Computed values

DD-PBE0 on HSE06 geometries run on corundum (Al2O3), (V_Al + F_O) complex, charge 0, spin 1, about C1 symmetry, nucleus: O with 3 Al at 1.87 to 1.94 Å, with the most spin, mean of 2 alike finished: ¹⁷O isotropic hyperfine coupling constant = -27.6 MHz, A_dip(¹⁷O) (A∥ = A_iso + 2A_dip) = -63.6 MHz, electric quadrupole interaction constant eQV_zz/h of O-17 = -13.9 MHz, ∫(ρ↑ − ρ↓) dV over the atom's Voronoi cell = 0.823 electrons
hybrid DFT (HSE06) run on bixbyite In2O3, (V_In + Ga_In) complex, charge 0, spin 1/2, on the In site with 6 O at a mean 2.19 Å and the In site with 6 O at a mean 2.19 Å, about C1 symmetry, nucleus: O with 4 In at 2.17 to 2.23 Å, 3.6 Å from the atom with the most spin finished: ¹⁷O isotropic hyperfine coupling constant = -5.13 MHz, A_dip(¹⁷O) (A∥ = A_iso + 2A_dip) = -3.33 MHz, electric quadrupole interaction constant eQV_zz/h of O-17 = -1.11 MHz, EFG asymmetry (V_xx − V_yy)/V_zz = 0.63, ∫(ρ↑ − ρ↓) dV over the atom's Voronoi cell = 0.017 electrons, PAW-sphere s spin population of the atom = 0.001 electrons
r2SCAN on HSE06 geometries run on low quartz (O2Si), (H_i + F_O) complex, charge +1, spin 1/2, about C1 symmetry, nucleus: O with 2 Si at 1.57 to 1.62 Å, 2.25 Å from the atom with the most spin (remark: this charge is never the stable one; in a test radical the isotropic part was over 25% off the all-electron value) finished: ¹⁷O isotropic hyperfine coupling constant = -50.7 MHz, A_dip(¹⁷O) (A∥ = A_iso + 2A_dip) = -10.6 MHz
hybrid DFT (HSE06) run on monoclinic HfO2 [P21/c, #14], B_i center, charge +2, spin 1/2, about C1 symmetry, nucleus: O with 1 B at 1.44 Å and 3 Hf at 2.15 to 2.26 Å, 1.44 Å from the atom with the most spin (remark: this charge is never the stable one) finished: ¹⁷O isotropic hyperfine coupling constant = -34.4 MHz, A_dip(¹⁷O) (A∥ = A_iso + 2A_dip) = -10.8 MHz, electric quadrupole interaction constant eQV_zz/h of O-17 = -2.93 MHz, EFG asymmetry (V_xx − V_yy)/V_zz = 0.58, ∫(ρ↑ − ρ↓) dV over the atom's Voronoi cell = 0.066 electrons, PAW-sphere s spin population of the atom = 0.004 electrons
PBEsol on HSE06 geometries run on GaInO4Zn [P2/m, #10], Ag_Ga center, Ga and Zn ordered in rows, charge -1, spin 1/2, about Cs symmetry, nucleus: O with 1 Ag at 2.09 Å and 3 In at 2.16 to 2.19 Å, 2.09 Å from the atom with the most spin finished: ¹⁷O isotropic hyperfine coupling constant = -38.2 MHz, A_dip(¹⁷O) (A∥ = A_iso + 2A_dip) = -19.1 MHz, electric quadrupole interaction constant eQV_zz/h of O-17 = -2.15 MHz, ∫(ρ↑ − ρ↓) dV over the atom's Voronoi cell = 0.122 electrons
PBEsol on HSE06 geometries run on sinoite (N2OSi2), Zn_Si center, charge -1, spin 1/2, about C1 symmetry, nucleus: O with 2 Si at 1.62 to 1.63 Å, 2.66 Å from the atom with the most spin finished: ¹⁷O isotropic hyperfine coupling constant = -7.18 MHz, A_dip(¹⁷O) (A∥ = A_iso + 2A_dip) = -3.88 MHz, electric quadrupole interaction constant eQV_zz/h of O-17 = -4.75 MHz, ∫(ρ↑ − ρ↓) dV over the atom's Voronoi cell = 0.022 electrons
r2SCAN on HSE06 geometries run on monoclinic ZrO2 [P21/c], vacancy of O next to interstitial H, charge -2, spin 1/2, on the O site with 4 Zr at a mean 2.21 Å, about C1 symmetry, nucleus: O with 4 Zr at 2.10 to 2.31 Å and 1 H at 2.27 Å, 4.05 Å from the atom with the most spin (remark: in a test radical the isotropic part was over 25% off the all-electron value) finished: ¹⁷O isotropic hyperfine coupling constant = -4.50 MHz, A_dip(¹⁷O) (A∥ = A_iso + 2A_dip) = -2.43 MHz
r2SCAN on HSE06 geometries run on ordered Hf0.5Zr0.5O2 [Pc, #7], Al_Hf center, polar orthorhombic phase, Hf and Zr in alternate (001) planes, charge +1, spin 1, about C1 symmetry, nucleus: O with 1 Al at 1.94 Å, 1 Zr at 2.41 Å and 1 Hf at 2.57 Å, with the most spin (remark: a lower, rearranged state exists; in a test radical the isotropic part was over 25% off the all-electron value) finished: ¹⁷O isotropic hyperfine coupling constant = -52.8 MHz, A_dip(¹⁷O) (A∥ = A_iso + 2A_dip) = -60.2 MHz